Q: What does CCSD(T)//ωB97X-D3(BJ) give for the gas-phase dissociative ionization e⁻ + Ge(NHMe)(NEtMe) → Ge(NHMe) + NEtMe⁺ (rearranged) + 2 e⁻ (remark: not checked against measurements)?
A: The thermochemical threshold energy at 0 K is 8.34 eV.

Task: estimate the r2SCAN meta-GGA result for N on O's site next to S on O's site in β-Ga2O3 [C2/m] (charge +3, at a 3-fold site of O, C1 symmetry).
Answer: bond length N-S (at the defect, 80-site cell, one k-point) 1.624 Å and net spin moment 0 μB

Task: estimate the HSE06 hybrid DFT result for C on N's site in BN [F-43m] (net spin 0 μB at charge +1 and 1 μB at charge 0) (remark: such energies were too low in their lab check).
Answer: vertical emission energy if radiative (electron capture at charge +1) 4.45 eV and vertical photoionization energy (hole release from charge +1) 1.34 eV

Task: estimate the ωB97M-V/SMD//B3LYP-D4 with 12 explicit outer waters result for the reaction [Co(H<sub>2</sub>O)<sub>6</sub>]³⁺ + C<sub>5</sub>H<sub>7</sub>O<sub>2</sub>⁻ ⇌ [Co(C<sub>5</sub>H<sub>7</sub>O<sub>2</sub>)(H<sub>2</sub>O)<sub>4</sub>]²⁺ + 2 H<sub>2</sub>O in aqueous solution (ligand, in any protonation state: acetylacetonate) (remark: this method missed its lab check; the method's mean absolute error on like measurements is 2.5 log units).
Answer: log10 of the binding constant at 25 °C 18.3 and standard Gibbs energy of reaction at 25 °C -104.3 kJ/mol

Q: What does PBEsol at r²SCAN's lattice give for the complex formed by a N dopant on an As site and a vacancy on the Ga sublattice in GaAs (gallium arsenide) (q = -1, C3v) (remark: the ground state's spin is unsure; the cell may be too small)?
A: The mean distance from N to 3 Ga neighbours (for the defect's N, 64-site cell, one k-point) is 1.924 Å.

Task: estimate the optB86b-vdW on r²SCAN geometries result for an Os dopant on a Ti site in hexagonal TiB<sub>2</sub> (titanium boride) [P6/mmm] (remark: not checked against measurements; may not be converged with the cell's size).
Answer: solution energy (against bulk Os and bulk Ti) 4.46 eV

Q: What does DD-PBE0 on HSE06 geometries give for the complex formed by a Mn dopant on a Ga site and an interstitial Be atom in GaN (gallium nitride) (charge q = +2, electron spin 2, symmetry ≈ Cs)?
A: The net spin on all the Be atoms is 0.01 electrons, the net spin on all the Ga atoms is 0.10 electrons, the net spin on all the Mn atoms is 3.83 electrons and the net spin on all the N atoms is 0.06 electrons.

Task: estimate the rev-vdW-DF2 result for a single Fe adatom on a WS<sub>2</sub> monolayer (remark: the same calculation in r2SCAN+rVV10 missed its lab check on barriers).
Answer: hopping diffusion barrier in the easiest direction 0.883 eV

Task: estimate the r²SCAN-D4/SMD//B3LYP-D4 result for the aqueous cleavage of the Si-Si bond of SiF-Si at a corner of a ten-atom cage cut from silicon and capped with H, as on a (111) face (a cluster model of silicon) by HF with H3O⁺ (3 further explicit waters, etchant at 1 mol/L, its parts already together, associative path) (remark: this method missed its lab check).
Answer: Gibbs energy barrier at 25 °C (largest rise from the reactants or any minimum reached first) 127.4 kJ/mol and log10 of the Eyring rate per bond in s⁻¹ (25 °C, 1 mol/L of preassociated etchant) -9.5

Q: What does collision-limit rate theory on ωB97M-V//ωB97X-D3(BJ) give for ScBr<sub>3</sub> + CH<sub>3</sub>CH<sub>2</sub>OH → Sc(CH<sub>3</sub>CH<sub>2</sub>O)Br<sub>2</sub> + HBr (gas-phase protonolysis) (remark: this method missed its lab check on rates; no saddle was found, and the real rate may be far lower; the pair may be trapped as a complex)?
A: The log10 of an upper bound on the reaction probability per collision (100 °C, high-pressure limit) is -1.0, the log10 of an upper bound on the reaction probability per collision (200 °C, high-pressure limit) is -1.0, the log10 of an upper bound on the reaction probability per collision (300 °C, high-pressure limit) is -0.9 and the log10 of an upper bound on the reaction probability per collision (400 °C, high-pressure limit) is -0.9.

Task: estimate the GGA-PBEsol result for an individual Y atom on the (100) surface of Au (remark: the same calculation in r2SCAN+rVV10 missed its lab check on metal adatoms; the adatom is metastable, as it's lower once it enters or rearranges the surface).
Answer: adsorption energy from the free atom (negative if bound) -5.845 eV

Q: What does LAK on r²SCAN geometries give for an In atom (bonded to 6 O; 3.60 Å from the defect) at an O vacancy with one H 2.6 Å away (charge -1; as H on metal; the missing O was bonded to 3 In; the metals nearest to the vacant site are In at 1.6 Å, In at 2.2 Å, In at 2.5 Å, In at 2.8 Å and Ga at 3.0 Å) in amorphous In-Ga oxide (In:Ga = 3:1) (remark: such values missed their lab check, which had only other elements; a learned potential made the glass; it may ionize in a larger cell; metals trap two of the electrons, and in HSE06 such forms are almost never as stable as charge +1)?
A: The quadrupole coupling C_Q of ¹¹⁵In is -175 MHz.

Task: estimate the r²SCAN + T-matrix and Boltzmann transport result for an interstitial Fe atom in AlN (aluminum nitride) (net charge +3, 1 unpaired e⁻, 1E20 defects/cc, free-carrier scattering omitted) (remark: this method missed its lab check on dopants that give free carriers; the defect's scattering is probably a little low; leaves out scattering by the defect's spin or reorientation).
Answer: mean phonon-defect scattering rate from the force-constant change alone (2 THz) 0.21 ns⁻¹, mean phonon-defect scattering rate from the force-constant change alone (3 THz) 1.2 ns⁻¹, mean phonon-defect scattering rate from the force-constant change alone (4 THz) 4.6 ns⁻¹, mean phonon-defect scattering rate from the force-constant change alone (6 THz) 140 ns⁻¹, mean phonon-defect scattering rate from the force-constant change alone (8 THz) 120 ns⁻¹ and mean phonon-defect scattering rate from the force-constant change alone (12 THz) 210 ns⁻¹

Q: What does HSE06-D3(BJ)//r²SCAN+rVV10 give for the reaction O-AlMe2* + H2O2 → O-AlMe(OOH)* + CH4 (co-reactant's ligand exchange; following O-H* + AlMe3 → O-AlMe2* + CH4; the grafted Al is bonded to one O and one OH of the surface) on hydroxylated α-cristobalite SiO<sub>2</sub>(101) (single silanols, 4.9 OH/nm²) (in-plane supercell area of 1.63 nm²) (remark: r2SCAN+rVV10 missed its lab check on barriers)?
A: The activation barrier (from the adsorbed state) is 0.86 eV, the transition-state energy (relative to the separated reactants) is 0.07 eV and the reverse barrier (from the adsorbed products) is 1.14 eV.

Q: What does LAK on r²SCAN geometries give for an H atom (neighbours Zn at 1.57 Å (which has 2 O), In at 2.08 Å (4 O); nearest O at 2.75 and 2.81 Å) at an O vacancy with one H 3.8 Å away (charge 0; as H on metal; the missing O was bonded to 1 In and 2 Zn; the metals nearest to the vacant site are Zn at 1.8 Å, In at 1.9 Å, Zn at 2.1 Å, Zn at 2.5 Å and Zn at 3.2 Å) in low-density amorphous structure of InGaZnO<sub>4</sub> at 5.24 grams per cubic centimetre (remark: a learned potential made the glass; this form is never the stable one in HSE06)?
A: The net s spin on the atom (in its PAW sphere) is 0.001 electrons.

Q: What does r²SCAN with HSE06 band edges give for Ge on S's site in Zn4SeS3 [P-43m] (an ordered alloy) (remark: such peaks were too low in GaN)?
A: The emission peak if radiative (hole capture at charge -1) is 1.44 eV.

Q: What does r²SCAN+rVV10 give for an F atom (bonded to 2 Cu of the surface; one of 2 alike) of reacted NF3 (split into FN (on Cu) and 2 × F (on Cu)) on bare Cu(100) (coverage 0.99 per nm²) (remark: other products may be lower)?
A: The bond length F-Cu (to the surface) is 1.93 Å and the height above the adsorbate-free surface's top heavy atom is 1.4 Å.

Task: estimate the HSE06-D3(BJ)//r²SCAN+rVV10 result for a neutral Si atom on Sb's site in unpassivated clean InSb(110) surface (A = 1.80 nm² per surface cell) (remark: r2SCAN+rVV10 missed its lab check; its electronic state is in doubt).
Answer: segregation energy from the sixth atomic layer to the top atomic layer (negative if favourable) 0.04 eV, segregation energy from the sixth atomic layer to the second atomic layer (negative if favourable) -0.02 eV, segregation energy from the sixth atomic layer to the third atomic layer (negative if favourable) 0.04 eV and segregation energy from the sixth atomic layer to the fourth atomic layer (negative if favourable) -0.02 eV

Q: What does r2SCAN meta-GGA give for F on O's site next to N on O's site in Si2N2O [Cmc21] (in its lowest form at each charge) (remark: not checked against measurements)?
A: The relaxation volume (charge +1, Fermi level at the valence band top) is 1.9 Å³ and the relaxation volume (charge +1, Fermi level at the conduction band bottom) is 12.6 Å³.

Q: What does PBE0-D3(BJ)//ωB97X-D3(BJ) give for the precursor complex in the gas-phase ligand metathesis of InHF<sub>2</sub> with BH<sub>3</sub> giving InH<sub>2</sub>F and BH<sub>2</sub>F (singlet spin state) (remark: not checked against measurements)?
A: The enthalpy at 298 K relative to the separated reactants is -101.3 kJ/mol.

Q: What does r²SCAN on HSE06 geometries give for the complex formed by a La dopant on a Hf site and a La dopant on a Hf site in monoclinic HfO<sub>2</sub> (charge -1, spin 1/2, about C1 symmetry, nucleus: O with 3 Hf at 2.05 to 2.17 Å, 2.8 Å from the atom with the most spin) (remark: this charge is never the stable one; in a test radical the isotropic part was over 25% off the all-electron value)?
A: The isotropic ¹⁷O hyperfine coupling a is -8.65 MHz and the axial ¹⁷O hyperfine coupling b (A∥ = a + 2b) is -6.81 MHz.

Q: What does r²SCAN with HSE06 band edges give for an interstitial Pt atom in Al<sub>2</sub>MgO<sub>4</sub> spinel (remark: a lower state may be missing; spin-orbit coupling matters here, and is left out; less sure for a partly filled d or f shell; the host's gap may be too narrow; the guest may have taken a host atom's site)?
A: The transition level above valence band (0/-2) is 5.70 eV and the transition level below conduction band (0/-2) is 1.48 eV.

Task: estimate the G0W0@ωB97X-D3(BJ)//ωB97X-D3(BJ) result for gaseous IrCp(NMe3) (name: (cyclopentadienyl)(trimethylamine)iridium) (remark: not checked against measurements).
Answer: binding energy of occupied level 7 (counted from the highest, with levels of like energy grouped) 8.9 eV, binding energy of occupied level 8 (counted from the highest, with levels of like energy grouped) 9.3 eV, binding energy of occupied level 9 (counted from the highest, with levels of like energy grouped) 9.7 eV, binding energy of occupied level 10 (counted from the highest, with levels of like energy grouped) 11.3 eV, binding energy of occupied level 11 (counted from the highest, with levels of like energy grouped) 12.5 eV and binding energy of occupied level 12 (counted from the highest, with levels of like energy grouped) 12.9 eV

Task: estimate the r²SCAN with semicore states result for a Zn atom (bonded to 4 O at 1.92 to 2.02 Å) (the lower in coupling of 2 such) in amorphous In-Zn oxide (In:Zn = 1:3) (defect-free, quenched sample 6) (remark: such values missed their lab check; a learned potential made the glass).
Answer: quadrupole coupling C_Q of ⁶⁷Zn 7.5 MHz